compound & symmetry & expt. & functional & remark & heat of formation [eV/atom] \\
\hline
Fe2Te3 & R-3 & - & HSE & doubtful: it includes the strain energy of another functional's geometry & 0.09 \\
titanium(II) oxide (TiO) & F-43m, No. 216 & TiO (α): formation enthalpy = -519 kJ/mol (298 K) & HSE & doubtful: it includes the strain energy of another functional's geometry & -2.19 \\